Computed values

Task: estimate the DFT (r2SCAN) result for rhombohedral Nb<sub>3</sub>Mo<sub>3</sub>SnSi in R3.
Answer: CIELAB lightness L* 81, CIELAB red-green coordinate a* 0.00, color parameter b* 2 and C* 2

Q: What does r2SCAN+U give for CaNi(CO3)2 in R-3?
A: The Ni magnetic moment is 1.73 μB.